At the GGA-PBEsol level, the (10-11) surface of Sc4HfAl2 [R-3m] (thickness t = 8.2 Å) shows a calculated band gap of 0.00 eV. According to MS0, a (100)-oriented film of Ag8Ge (approx. thickness 9 Å, Au instead of the outermost Ag) has a calculated band gap of 0.00 eV. At the HISS+SOC level, KInIBr2 [P1] shows a calculated band gap of 2.00 eV. According to HISS, the (110) surface of Sc2RuNi [Fm-3m] (thickness t = 8.9 Å) has a calculated band gap of 0.00 eV. According to MS-PBEl, the (110) surface of Al2GeTe [I-42d] (thickness t = 14.8 Å) has a calculated band gap of 0.65 eV. According to GGA-PBEsol, ordered LaAl0.25Ga0.75 [C2/m] has a calculated band gap of 0.00 eV. According to HSE, a (100) film of CaFe2SiP (about 8 Å thick) has a calculated band gap of 0.00 eV. At the HSE level, the (11-20) surface of GaAl3As3Sb [P3m1] (thickness t = 6.1 Å) shows a calculated band gap of 1.28 eV. At the GGA-PBEsol level, BeHgZnTe3 [Imm2] shows a calculated band gap of 0.89 eV. At the GGA-PBEsol level, Ti4CdAg [Pmmn] shows a calculated band gap of 0.00 eV. According to HSE06+D3(BJ), CdI2-type HfSe2 has a calculated band gap of 1.17 eV. In experiments on it, the band gap is 1.13 eV. According to r²SCAN+SOC, the (101) surface of Ti3Zn2Ga [P4/mmm] (thickness t = 8.1 Å) has a calculated band gap of 0.00 eV. According to HSE, TaWMo4Al2 [R-3m] has a calculated band gap of 0.00 eV. At the DFT-LDA level, the (110) surface of pyrite-type PbO2 [Pa-3] (thickness t = 5.7 Å) (remark: doubtful: the gap is so narrow that the bands may be crossed or inverted) shows a calculated band gap of 0.11 eV. Experimentally, bulk PbO2 (β, P42/mnm) has an optical gap of 1.7 eV. According to WC, the (110) surface of MgZr2Rh [P4mm] (thickness t = 4.6 Å) has a calculated band gap of 0.00 eV. At the vdW-DF-cx level, Cu2BiO4 [I41/a] shows a calculated band gap of 0.00 eV. At the r²SCAN+D4 level, the (100) surface of CsNaTe [P4/nmm] (thickness t = 13.1 Å) shows a calculated band gap of 2.26 eV. According to HSE12s, a (110)-oriented film of ZrTaRu (roughly 11 angstroms thick) has a calculated band gap of 0.00 eV. According to HSE, Hf4TiZn5 [P4/mmm] has a calculated band gap of 0.00 eV. According to CAM-B3LYP, Cd4HgS2Se3 [Cm] has a calculated band gap of 4.00 eV. At the HISS level, the (11-20) surface of Sc3HfC2S2 [P3m1] (thickness t = 6.8 Å) shows a calculated band gap of 0.00 eV. At the DD-RSH-CAM level, CdV2O6 [Amm2] shows a calculated band gap of 5.44 eV. At the r²SCAN level, the (110) surface of Ta3Nb4 [I4/mmm] (thickness t = 7.0 Å) shows a calculated band gap of 0.00 eV. At the HSE level, Y5Ga2Ge2 [Cm] shows a calculated band gap of 0.00 eV.